Computed values

* N_O near the a-HfO2/a-In3GaZn2O8 interface, at a depth of 0.5 Å in amorphous In3GaZn2O8 from interface 1: HISS (remark: one site in one model; shallow levels aren't counted; includes a wider rearrangement of the stack; a more oxidized form may be more stable) equilibrium trap charge state with EF at Ev of a-In3GaZn2O8 5 e, stable charge state with the Fermi level at the conduction band minimum of a-In3GaZn2O8 -1 e